First-principles data

In4AsP3 (space group P-43m), Ar in an interstitial position, an ordered alloy | r²SCAN+rVV10 | Bader charge of the Ar atom (defect charge +2): -0.07 e | Bader charge of the Ar atom (defect charge 0): -0.14 e
wurtzite BeO (space group P63mc), interstitial Ar | DFT-r2SCAN (remark: may be far off, from a poor partition) | Bader charge of the Ar atom (defect charge 0): -0.14 e | Bader charge of the Ar atom (defect charge -2): -0.12 e | Bader charge of the Ar atom (defect charge -4): -0.19 e